Computed values

formula & space group & system & functional & calculated minimum direct band gap [eV] \\
\hline
orthorhombic ZrHfSi2O8 & No. 21 & under uniaxial strain of +0.5% in the [100] direction & HSE06@PBE & 5.488 \\
trigonal InCaLiF6 & No. 163 & in the LiCaGaF6 lattice & DFT-LDA & 5.505 \\
monoclinic Al3Ga2P3As2 & No. 8 & (100) biaxial strain, ε = -3% & PBE+D3 & 1.609 \\
monoclinic ordered Si0.5Ge0.5O2 & No. 4 & - & revPBE & 4.528 \\
orthorhombic PbGeSSe & No. 31 & - & GGA-PBE & 0.402 \\
monoclinic ordered WS1.25Se0.75 & No. 6 & ordered, space group Pm, 35% unlike pairs & PBE+D3(BJ) & 1.135 \\
tetragonal InAuCs2Br6 & No. 139 & in the Cs2AgInBr6 lattice & HSE & 1.643 \\
orthorhombic Zr3Pb2BaO9 & No. 38 & under uniaxial strain of +2% in the [100] direction & HSE06@PBE & 4.417 \\